Calculated properties

diamond cubic Si (Fd-3m), B on Si's site next to Zn on Si's site, charge 0, spin 1/2, about Cs symmetry, nucleus: Si with 4 Si at 2.36 to 2.37 Å, 3.81 Å from the atom with the most spin, mean of 2 alike, the higher in isotropic coupling's size of 2 such by HSE06 hybrid DFT (remark: the ground state is unsure; probably depends on the cell's size; the isotropic part lacks core polarization) -> isotropic ²⁹Si hyperfine parameter A_iso -9.36 MHz, ²⁹Si anisotropic hyperfine parameter b (with A∥ = a + 2b) -4.53 MHz